DFT results

Task: estimate the PBE0-D3(BJ) result for the gas-phase reaction cyclo[C(CH3)CH2CH2CH2CH] → cyclo[C(CH3)CHCH2CHCH] + H2.
Answer: magnitude of the transition state's imaginary frequency 1339 cm-1, shortest C-H distance in the transition state (breaking bond) 1.573 Å, longest C-H distance in the transition state (breaking bond) 1.581 Å and H-H distance in the transition state (forming bond) 0.96 Å

Q: What does HSE06 on r2SCAN geometries give for an O atom (bonded to 2 In, 1 Ga and 1 Zn; 3.77 Å from the defect) at interstitial H (charge +1; as a hydroxyl; nearest metals Zn at 2.5 Å, Zn at 2.5 Å, In at 2.8 Å, Zn at 3.4 Å and In at 3.5 Å) in a-InGaZnO4 (low density, 5.53 g/cc) (remark: such values missed their lab check; a learned potential made the glass)?
A: The quadrupole coupling C_Q of ¹⁷O is 3.36 MHz.

Task: estimate the CCSD(T) with measured sublimation enthalpies result for the reaction Ru(dmbd)(CO)3(g) + 3 HCHO(g) → Ru(s) + CH3CCH(g) + 3 C2H4(g) + 3 CO2(g) (dmbd: 2,3-dimethylbutadiene).
Answer: reaction enthalpy at 298 K -0.27 eV

Q: What does PBEsol ΔSCF on r2SCAN+rVV10 geometries give for a surface Al atom (bonded to 6 Ni and 2 Al, and to O of the adsorbate; 0.2 Å above the adsorbate-free surface's top heavy atom) beside intact adsorbed hexafluoroacetylacetone (enol) on pristine NiAl (110) facet (coverage 1.08 per nm²) (remark: its lab check passed, but had no case like this)?
A: The core-level Al 2p3/2 binding-energy shift (relative to the substrate's own line) is 0.42 eV.

Task: estimate the transition-state theory on optB88-vdW//r2SCAN+rVV10 result for the reaction N-H* + Ru(EtCp)2 → N-Ru(EtCp)* + EtCpH (Ru(EtCp)2 = bis(ethylcyclopentadienyl)ruthenium) at a full inhibitor layer of 1,2,4-triazole (bound by triazole + NH2* → C2H2N3* + NH3; 3.4 per nm²), less one molecule per cell, on amorphous Si3N4 with 4.3 NH2 and 4.3 NH per nm² (1.16 nm² cell, gas at 10 Pa) (remark: not checked against measurements; its edge-sharing tetrahedra may be unusually reactive; one patch of a glass that a learned potential made; the slab has a lower form; with estimated vibrations).
Answer: log10 of the net rate per site in s⁻¹, ignoring competing reactions (150 °C) -22.4, log10 of the net rate per site in s⁻¹, ignoring competing reactions (250 °C) -17.7 and log10 of the net rate per site in s⁻¹, ignoring competing reactions (350 °C) -15.0

Q: What does HSE06 give for AlN in the wurtzite structure with 12.5% Mg and 12.5% Zr cation substitution and with doped and dopant-free cation planes alternating along c (stress-free, Al36Mg6Zr6N48 cell, single domain) (remark: not checked against measurements)?
A: The piezoelectric constant e33 is 1.80 C/m², the piezoelectric constant e31 is -0.61 C/m², the piezoelectric constant e15 is -0.37 C/m² and the piezoelectric constant e31,f of a clamped film is -1.36 C/m².

Task: estimate the r2SCAN+rVV10 result for pseudomorphic platinum on iridium (111) (3 monolayers).
Answer: work function 5.91 eV, shortest distance from the first layer to substrate Ir 2.75 Å, Bader charge per atom of the first layer -0.04 e, magnitude of the top layer's Hirshfeld spin moment per atom 0.00 μB and top layer's d-band centre relative to the Fermi level -2.39 eV

Q: What does r2SCAN give for Ge-doped 4H-SiC (P6₃mc, 0.781% of C sites substituted, 3.8×10²⁰ cm⁻³) (periodic array of neutral dopants, site beside 4 Si (quasi-cubic), at the undoped r2SCAN lattice, site symmetry 3m, no spin-orbit coupling) (remark: not checked against measurements; another form is close in energy, and other methods may prefer it)?
A: The band velocity relative to the undoped band's (corrected for the array's band folding, conduction band, at the level that one electron per dopant would reach) is 0.97, the spectral weight kept by the unfolded band (conduction band, at the level that one electron per dopant would reach) is 94 %, the share of the band on Ge (conduction band, at the level that one electron per dopant would reach) is 0.6 % and the share of the band on the replaced atom before doping (conduction band, at the level that one electron per dopant would reach) is 0.4 %.

Q: What does HSE06 on r2SCAN geometries give for a Zn atom (bonded to 5 O; 2.78 Å from the defect) at an O vacancy holding two H (charge +2; as one H on metal and a hydroxyl; the missing O was bonded to 4 In; nearest metals In at 2.0 Å, In at 2.3 Å, In at 2.4 Å, In at 2.7 Å and In at 3.6 Å) in amorphous In-Ga-Zn oxide (In:Ga:Zn = 2:1:1) (remark: such values missed their lab check; a learned potential made the glass)?
A: The quadrupole coupling C_Q of ⁶⁷Zn is 14.0 MHz.

Task: estimate the r2SCAN result for the Li-O pair (Li_Al–O_N) in aluminium nitride (in its lowest form at each charge) (remark: not checked against measurements).
Answer: transition level above valence band (0/-1) 0.80 eV, pressure coefficient of the transition level's height above the valence band (0/-1) 0 meV/GPa and pressure coefficient of the transition level's depth below the conduction band (0/-1) 42 meV/GPa

Q: What does RPBE on r2SCAN+rVV10 geometries give for an orthorhombic (Pca2_1) Hf0.5Zr0.5O2(001) ferroelectric capacitor with Mo(110) electrodes at zero bias (8 cation planes thick, ordered alloy, bcc Mo strained to fit the film, abrupt single-domain model, polarization counted from cubic fluorite, with 1/2 N added for each outermost cation at its top interface) (remark: not checked against measurements; such voltages were far off in lab checks, mostly with the wrong sign)?
A: The built-in voltage (top electron barrier minus bottom, at zero displacement field) is -0.03 V.

Q: What does transition-state theory on ωB97M-V//r2SCAN+rVV10 give for the reaction HfCpCl3 → Hf(C5H5)Cl2* + Cl* (HfCpCl3 = trichloro(cyclopentadienyl)hafnium) on amorphous TiO2 with 4.1 OH per nm² (1.46 nm² cell, gas at 10 Pa) (remark: r2SCAN+rVV10 missed its lab check on sticking probabilities; one patch of a glass that a learned potential made; the saddle may be that of another motion)?
A: The log10 of the rate constant of the reaction from the adsorbed state in s⁻¹ (250 °C) is 8.5.

Q: What does optB88-vdW//rev-vdW-DF2 give for monoclinic tetrachlorotitanium in P21/c, No. 14 (remark: not checked against measurements; has imaginary modes)?
A: The harmonic enthalpy of formation at 298 K (from solid Ti and Cl2 gas at 1 bar) is -1.810 eV/atom.

Task: estimate the PBE0-D3(BJ)/SMD//B3LYP-D4 result for the H3O⁺-assisted cleavage of the Si–N bond of Si(NHSiH3)2(OH)-NHSiH3 (a Si3N4 model cluster) by HF in water (3 further explicit waters, etchant at 1 mol/L, its parts already together, associative path) (remark: this method missed its lab check).
Answer: Gibbs energy of the product complex relative to the separated reactants (25 °C) -56.4 kJ/mol

Q: What does HSE06 give for interstitial Cr in diamond cubic Si in Fd-3m (net spin 5 μB at charge +1 and 4 μB at charge 0) (remark: one charge would lose its carrier to a band; depends on the cell's size; such energies were too low in their lab check)?
A: The vertical emission energy if radiative (hole capture at charge 0) is 1.13 eV.

Task: estimate the non-spin-polarized r2SCAN+rVV10//rev-vdW-DF2 result for MoOF2(a) → MoF2(a) + O(a) on the Mo(110) facet (remark: the same calculation in rev-vdW-DF2 missed its lab check; these minima needn't be the lowest).
Answer: forward barrier from the local minimum just before the transition state 0.238 eV and reverse barrier from the local minimum just after the transition state 0.004 eV

Task: estimate the BEEF-vdW on rev-vdW-DF2 geometries result for an ordered monolayer of the silanetriol C11H26O4Si (O-H* + R-Si(OH)3 → O-Si(OH)2R* + H2O, R = 11-hydroxyundecyl) on (101) face of α-cristobalite (SiO2) bearing 4.9 single silanol groups per square nanometre (2.45 molecules per nm², 1 per cell) (remark: this kind of calculation missed its lab check; such changes were mostly too negative; the silanes aren't cross-linked).
Answer: change in work function on coating (the step in the vacuum level, with no band bending) -0.62 eV

Task: estimate the ωB97M-V//ωB97X-D3(BJ) result for gaseous Fe(OH)2 (name: dihydroxoiron).
Answer: change in the cation's energy on relaxing from the neutral's geometry -0.33 eV and change in the anion's energy on relaxing from the neutral's geometry -0.14 eV

Q: What does RPBE//rev-vdW-DF2 give for monoclinic zirconium(IV) bromide in P2/c, No. 13 (remark: not checked against measurements; has imaginary modes)?
A: The energy of formation (from solid Zr and Br₂ gas) is -1.40 eV per atom.

Task: estimate the r2SCAN-D4//PBE0-D3(BJ) result for the gas-phase reaction SeMe(SiMe3) → SeMe + SiMe3.
Answer: bond dissociation enthalpy at 298 K 314.7 kJ/mol

Q: What does r2SCAN+rVV10 on rev-vdW-DF2 geometries give for one Pb atom on a free-standing trigonal-prismatic (1H) TaS2 monolayer lacking one S atom in the upper face and the S atom directly beneath it (remark: this method missed its lab check; noisy, as this method makes the sheet falsely magnetic)?
A: The energy relative to the free atom (at the transition state for passing through) is -1.15 eV and the energy relative to an adatom on the pristine sheet (at the transition state for passing through) is 2.25 eV.

Task: estimate the rev-vdW-DF2 result for adsorbed (CH3)3CNH on Si-terminated Mo3Si(110).
Answer: net Bader charge on the adsorbate -0.69 e, work function change on adsorption (one adsorbate per 1.35 nm²) -0.52 eV and highest harmonic wavenumber of the adsorbate 3278 cm-1

Q: What does LDA give for ZrO2:Ba (Pca2₁, 3.12% cation-site substitution, 1.56% of O sites vacant for charge balance) ((001) film at -3% biaxial strain, one quasi-random Zr31BaO63 cell, single domain, axis 1 the long one and 3 along the polarization as counted from fluorite) (remark: not checked against measurements)?
A: The elastic constant C11 is 446 GPa, the elastic constant C22 is 348 GPa, the elastic constant C33 is 389 GPa, the elastic constant C23 is 145 GPa, the elastic constant C13 is 149 GPa and the elastic constant C12 is 213 GPa.

Q: What does LAK with a full core hole on r2SCAN geometries give for an O atom (of a hydroxyl; neighbours Zn at 1.98 Å (which has 4 O), Zn at 2.05 Å (4 O), Zn at 2.21 Å (4 O); H at 0.969 Å; 0.97 Å from the defect) at interstitial H (charge +1; as a hydroxyl; nearest metals Zn at 2.4 Å, Zn at 2.4 Å, Zn at 2.5 Å, Zn at 2.9 Å and Zn at 2.9 Å) in amorphous In-Zn oxide (In:Zn = 1:3) (1 eV broadening, energy scale calibrated to ZnO's measured peak) (remark: not checked against measurements; a learned potential made the glass)?
A: The peak cross-section of the O K-edge absorption (1st of 2 peaks) is 1.34 Mb and the peak cross-section of the O K-edge absorption (2nd of 2 peaks) is 0.99 Mb.